{"formula": "Ge1 H1 Si3", "case": "atomically thin sheet, with Br for the outermost H", "xc": "DFT (PBEsol)", "ionization potential [eV]": 5.23}